DFT results

a-In–Ga–Zn–O with cation ratio In:Ga:Zn = 2:1:3, Ga atom (neighbours O at 1.82, 1.83, 1.84 and 1.87 Å; nearest metal Zn at 2.96 Å), defect-free, melt-quenched sample 5
functional: r2SCAN
remark: not checked against measurements; a learned potential made the glass
Ga 1s binding energy shift in the initial-state approximation, relative to the Ga mean in the pristine film: -0.03 eV

amorphous Ga2O3, Ga atom (bonded to 5 O; 3.69 Å from the defect) at an O vacancy (charge 0; the missing O was bonded to 3 Ga; nearest metals Ga at 1.6 Å, Ga at 1.8 Å, Ga at 2.1 Å, Ga at 3.1 Å and Ga at 3.3 Å)
functional: r2SCAN
remark: not checked against measurements; a learned potential made the glass; with the core hole its sign may differ
Ga 1s binding energy shift in the initial-state approximation, relative to the Ga mean in the pristine film: 0.25 eV
initial-state Ga 1s core-level binding energy shift relative to the same atom in the defect-free structure: 0.09 eV

a-In–Ga–Zn–O with cation ratio In:Ga:Zn = 1:3:2, Ga atom (bonded to 4 O; 3.05 Å from the defect) at an O vacancy with one H 3.6 Å away (charge -1; as H on metal; the missing O was bonded to 1 Ga and 3 Zn; the metals nearest to the vacant site are Zn at 1.2 Å, Ga at 1.6 Å, Zn at 2.4 Å, Ga at 3.0 Å and Ga at 3.5 Å)
functional: r2SCAN
remark: not checked against measurements; a learned potential made the glass; metals trap two of the electrons, and in HSE06 such forms are almost never as stable as charge +1; without the cell's charged background, about 0.2 eV higher per unit of positive charge; with the core hole its sign may differ
Ga 1s binding energy shift in the initial-state approximation, relative to the Ga mean in the pristine film: 0.17 eV
initial-state Ga 1s core-level binding energy shift relative to the same atom in the defect-free structure: 0.20 eV

a-Ga-Zn-O (cation ratio Ga:Zn = 1:1), Ga atom (bonded to 4 O; 3.42 Å from the defect) at an O vacancy holding two H (charge 0; as two H on metals; the missing O was bonded to 2 Ga and 1 Zn; nearest metals Ga at 1.8 Å, Ga at 2.1 Å, Zn at 2.1 Å, Ga at 3.5 Å and Zn at 3.7 Å)
functional: r2SCAN
remark: not checked against measurements; a learned potential made the glass; with the core hole its sign may differ
Ga 1s binding energy shift in the initial-state approximation, relative to the Ga mean in the pristine film: 0.18 eV
initial-state Ga 1s core-level binding energy shift relative to the same atom in the defect-free structure: 0.09 eV